{"compound": "sapphire (aluminum(III) oxide)", "system": "niobium substitutional on aluminum, charge +1, spin 1/2, about C1 symmetry, nucleus: Al with 6 O at 1.85 to 1.98 Å, 3.59 Å from the atom with the most spin", "method": "HSE06", "e²qQ/h of ²⁷Al [MHz]": 1.76, "ηQ": 0.35, "net spin within the atom's Voronoi cell [electrons]": 0.003, "site-projected net spin of s character (PAW sphere) [electrons]": 0.001, "Np↑ − Np↓ in the atom's PAW sphere [electrons]": 0.001, "atomic d spin population ρd (PAW sphere) [electrons]": 0.001}
{"compound": "amorphous In-Ga-Zn oxide (In:Ga:Zn = 2:3:1)", "system": "In atom (neighbours O at 2.00, 2.11, 2.13, 2.30 and 2.36 Å; nearest metal Ga at 3.03 Å; 2.39 Å from the defect) at an O vacancy (charge +2; the missing O was bonded to 2 In and 2 Ga; nearest metals Ga at 2.2 Å, In at 2.4 Å, In at 2.5 Å, Ga at 3.0 Å and Ga at 3.3 Å)", "method": "LAK ΔSCF on r2SCAN geometries", "remark": "not checked against measurements; a learned potential made the glass; without the cell's charged background, about 0.2 eV higher per unit of positive charge", "In 3d core-level shift (CLS) from the mean In binding energy in the pristine film [eV]": 0.81}
{"compound": "amorphous In-Ga-Zn oxide (In:Ga:Zn = 5:1:3)", "system": "O atom (bonded to 2 In and 2 Zn; 3.03 Å from the defect) at an O vacancy holding one H (charge +1; as H on metal; the missing O was bonded to 2 In and 2 Zn; nearest metals Zn at 1.9 Å, Zn at 2.0 Å, In at 2.2 Å, In at 2.4 Å and Ga at 3.3 Å)", "method": "HSE06 on r2SCAN geometries", "remark": "such values missed their lab check; a learned potential made the glass", "¹⁷O quadrupolar coupling constant C_Q [MHz]": 2.71}
{"compound": "bare Al(100)", "system": "recoil ejection of Al from the surface, kick along the outward normal to the Al atom, which has 12 Al-Al bonds to the surface and lies 2.03 Å below the highest atom, 1.27 nm² cell at 0 K, one trajectory after a recoil of 12.36 eV", "method": "r2SCAN molecular dynamics", "Al kinetic energy perpendicular to the surface at 5.79 fs [eV]": 11.59, "Al kinetic energy perpendicular to the surface at 11.97 fs [eV]": 9.18, "Al kinetic energy perpendicular to the surface at 17.89 fs [eV]": 6.59, "Al kinetic energy perpendicular to the surface at 26.33 fs [eV]": 5.08, "Al kinetic energy perpendicular to the surface at 35.3 fs [eV]": 5.13, "Al kinetic energy perpendicular to the surface at 42.75 fs [eV]": 5.01}
{"compound": "non-crystalline In-Zn oxide of metal composition In:Zn = 2:1", "system": "O atom (bonded to 3 In and 1 Zn; 2.84 Å from the defect) at an O vacancy (charge 0; the missing O was bonded to 2 In and 1 Zn; nearest metals In at 1.5 Å, In at 1.9 Å, Zn at 2.1 Å, Zn at 3.6 Å and In at 3.6 Å)", "method": "HSE06 on r2SCAN geometries", "remark": "such values missed their lab check; a learned potential made the glass; includes a lasting rearrangement of the glass", "¹⁷O quadrupolar coupling constant C_Q [MHz]": 2.81}
{"compound": "reaction NH3* + Br* → NH2* + HBr* on Sc/Si-terminated ScSi(010) (axes c < a < b)", "method": "r2SCAN+rVV10//rev-vdW-DF2", "remark": "not checked against measurements", "energy change of the surface reaction, each species adsorbed on its own [eV]": 2.02}
{"compound": "tetragonal germanium(IV) oxide", "system": "vanadium substitutional on germanium, charge 0, spin 1/2, about D2h symmetry, nucleus: V with 6 O at 1.91 to 1.92 Å, part of the defect and with the most spin", "method": "HSE06", "remark": "transition-metal guests' couplings missed their lab check; the orbital term is left out, and may be large", "Fermi contact contribution to the ⁵¹V hyperfine coupling [MHz]": -105, "b(⁵¹V) (A∥ = a + 2b) [MHz]": -109}
{"compound": "ruthenium monoaluminide (RuAl)", "space_group": "Pm-3m", "system": "P on Al's site near Al on Ru's site", "method": "r2SCAN + defect scattering theory", "remark": "not checked against measurements", "dilute-limit defect resistivity per at.% [μΩ cm per at.%]": 9.43}
{"compound": "reaction Al(CH3CH(CH2)CH3)2(dmap)* → Al(CH3CH(CH2)CH3)(dmap)* + CH3CH(CH2)CH3* on Al-terminated Ni2Al3(10-11)", "system": "dmap: 1-dimethylamino-2-propoxide", "method": "optB88-vdW//rev-vdW-DF2", "remark": "the same calculation in rev-vdW-DF2 missed its lab check", "barrier height from the adsorbed reactant to the transition state [eV]": 0.46, "ETS − E(gas-phase reactant) [eV]": -1.70}
{"compound": "amorphous InGaZnO4 capped with amorphous Al2O3", "system": "In atom (bonded to 5 O at 2.11 to 2.47 Å and 1 N at 2.17 Å; bonded to the added N; 0.6 Å into the amorphous Al2O3 from the interface) at an O vacancy with added N (charge +4; spin moment 1 μB; 1.5 Å into the amorphous Al2O3 from the interface) in a stack", "method": "HSE06", "remark": "one small model of the interface; includes a wider rearrangement of the stack; an unsure alignment; atoms move off their sites", "IAO partial charge on In in the ground state [e]": 1.28}
{"compound": "SiO2(101) (α-cristobalite, 4.9 single silanols/nm²)", "system": "band of the O-H stretch of weakly hydrogen-bonded OH bonded to Hf and Si (one mode per cell) at the reacting site after the step Hf-O-H* + TiCl4 → Hf-O-TiCl3* + HCl (earlier: HfCl4 binds at O-H and loses Cl as HCl, then H2O replaces the grafted group's Cl with OH, releasing HCl (three times)), A_cell = 1.6 nm²", "method": "r2SCAN+rVV10", "remark": "such values missed their lab check in r2SCAN+rVV10; the product may have lower forms; rough for a hydrogen-bonded group", "fundamental frequency in the Morse oscillator model [1/cm]": 3331}
{"compound": "GaSb (F-43m) with C replacing 1.56% of the Sb atoms (2.7×10²⁰ cm⁻³)", "system": "neutral dopants in a periodic supercell, lattice constants fixed at the undoped r2SCAN+rVV10 values, without SOC", "method": "LAK on r2SCAN geometries", "remark": "the same calculation in HSE06 missed its lab check", "computed doping-induced change in the separation of the host-like conduction and valence band edges [eV]": -0.116}
{"compound": "cubic yttrium sesquioxide", "space_group": "Ia-3", "system": "vanadium substitutional on yttrium, Y site with O coordination number 6 and average bond distance 2.28 Å, supercell moment 0 μB for charge +2, 1 μB for charge +1", "method": "HISS + one-dimensional multiphonon theory with HSE06 coupling", "remark": "the host also self-traps holes; such values missed their lab check badly, and real capture can be far faster", "hole trapping cross-section at 300 K, direct multiphonon mechanism, trap charge +1 before capture [cm²]": 2.1e-20}
{"compound": "a-InGaZnO4 with 6.9 surface OH sites per nm²", "system": "band of the antisymmetric Si-Cl stretch of Cl bonded to Si (3 modes per cell) at the reacting site after the step O-H* + Si2Cl6 → O-Si(SiCl3)Cl2* + HCl (SiCl3 = trichlorosilyl), A_cell = 1.2 nm²", "method": "rev-vdW-DF2", "remark": "such values missed their lab check in r2SCAN+rVV10; one small patch, and a learned potential made the glass; the product may have lower forms", "intensity-weighted average harmonic wavenumber [1/cm]": 547}
{"compound": "ZB gallium monoarsenide", "system": "gallium on the arsenic site adjacent to a nitrogen substitutional on arsenic, lowest-energy structure taken separately for each charge", "method": "HSE06", "remark": "the spin is unsure", "formation energy relative to the unstrained crystal at -1.5% hydrostatic volume strain, defect charge 0 [meV]": -172, "formation energy relative to the unstrained crystal at +1.5% hydrostatic volume strain, defect charge 0 [meV]": 162, "formation energy relative to the unstrained crystal at -2% biaxial strain in the (001) plane, most stable orientation, defect charge 0 [meV]": -345, "formation energy relative to the unstrained crystal at +2% biaxial strain in the (001) plane, most stable orientation, defect charge 0 [meV]": 195, "strain-induced shift in formation energy for the lowest-energy defect orientation, uniaxial stress along [110], -1% strain, q = 0 [meV]": -83, "strain-induced shift in formation energy for the lowest-energy defect orientation, uniaxial stress along [110], +1% strain, q = 0 [meV]": 29}
{"compound": "adsorbate-free Ru(0001)", "system": "C atom (bonded to 3 H and Hf, and to 3 Ru of the surface) of intact adsorbed HfCp2Me2, areal coverage of 0.99 per square nanometer", "method": "RPBE ΔSCF on r2SCAN+rVV10 geometries", "remark": "its lab check passed, but had no case like this; partly dissociated, with a bond stretched by over 18%", "C 1s core-level binding energy (CLBE, Fermi-level reference, aligned to one measured peak) [eV]": 284.90}
{"compound": "a shorted capacitor of wurtzite Al0.67Sc0.33N (0001) on Pt(111) and under W(110)", "system": "8 cation planes thick, ordered alloy with zigzag chains of the rarer cation, fcc Pt and bcc W strained to fit the film, abrupt single-domain model, polarized away from the top interface", "method": "RPBE on r2SCAN+rVV10 geometries", "remark": "not checked against measurements; an electrode reconstructed", "through-thickness electric field in the film (positive along P, negative against it) [MV/cm]": 6.4}
{"compound": "polar o-HfO2 with 6.25% of the cations replaced by Gd and 1.56% of the O sites left vacant as compensation", "system": "Hf30Gd2O63 SQS supercell, one configuration, matched to the polar phase's (001) plane at 0% biaxial strain, own lowest-energy orientation", "method": "r2SCAN+rVV10", "unit-cell volume per cation site [Å3]": 33.56, "mean of the two in-plane normal stresses (positive in tension) [GPa]": 0.0}
{"compound": "TaF5* → TaF4* + F* on Al3Ta(110), Al-terminated, 3.6 CH3CH(CH2)CH3 nm⁻² precoverage", "system": "lateral cell area: 1.4 nm²", "method": "harmonic transition-state theory on RPBE//rev-vdW-DF2", "remark": "the layer rearranges into a higher form than its reference, and a lower one may exist; any barrier to entering the layer is left out; may be too fast, as any rise to the separated fragments isn't counted", "common logarithm of the reaction probability per surface collision from the gas phase at 300 °C, layer blocking not included": -15.0}
{"compound": "Pd on Ru's site in amorphous Ru50Ti50", "system": "mean over sites", "method": "RPBE on r2SCAN geometries", "remark": "not checked against measurements; a learned potential made the glass", "substitution energy with bulk Pd and bulk Ru as reference states [eV]": -0.18}
{"compound": "the reaction Hf(CH3)2Cp2* → Hf(CH2)(CH3)Cp2* + H* on Hf/N-terminated HfN(100)", "method": "optB88-vdW//rev-vdW-DF2", "remark": "the same calculation in rev-vdW-DF2 missed its lab check; the barrier may be too low, as DFT didn't follow the whole path", "ETS − E(gas-phase reactant) [eV]": -0.10}
{"compound": "diamond cubic Si", "space_group": "Fd-3m", "system": "In on Si's site next to interstitial Cr, charge 0, spin 5/2, about C3v symmetry, nucleus: Si with 4 Si at 2.32 to 2.42 Å and 1 Cr at 2.50 Å, 2.5 Å from the atom with the most spin, mean of 3 alike", "method": "PBEsol on HSE06 geometries", "net spin within the atom's Voronoi cell [electrons]": 0.124}
{"compound": "pristine TiN (100) facet", "system": "Cl atom (bonded to W, and to Ti of the surface; Cl-W 2.56 Å, Cl-surface Ti 2.45 Å) of intact adsorbed WOCl4, areal coverage of 0.86 per square nanometer", "method": "RPBE ΔSCF on r2SCAN+rVV10 geometries", "remark": "not checked against measurements", "Cl 2p3/2 binding energy shift relative to Cl bonded to W in gas-phase WOCl4 (work function of the adsorbate-free surface added) [eV]": -4.48}
{"compound": "isolated slab with 8 metal-atom layers built from bulk P21/c Hf0.5Zr0.5O2 in the (110) orientation", "system": "Hf and Zr occupying alternate planes, O adatoms in a peroxide configuration, 1 per side per 38 Å² surface cell", "method": "r2SCAN+rVV10", "remark": "not checked against measurements", "average bond length of 3-fold coordinated O at the surface with the lower vacuum level [angstrom]": 2.12, "mean net Bader charge of O with 3 nearest-neighbor cations at the face with the lower E_vac [e]": -1.30, "mean bond length of peroxide O bound to 2 cations (at the face with the lower vacuum level) [Å]": 2.21, "mean Bader charge of peroxide O bound to 2 cations (at the face with the lower vacuum level) [e]": -0.69}